DFT results

We ran N12 on the lutetium tantalum niobium oxide Lu2TaNbO8 [I-4, tetragonal] and found that its directionally averaged hole effective mass (harmonic mean) is 2.099 m_e. We ran rev-vdW-DF2 on Li2InGaSe4 [I-4] and found that its directionally averaged hole effective mass (harmonic mean) is 0.472 m_e.